First-principles data

crystal & space group & system & functional & theoretical band-gap energy [eV] \\
\hline
GaAlB$_{2}$N$_{4}$ & Amm2 & -1.5% biaxial strain parallel to (001) & SCAN & 3.54 \\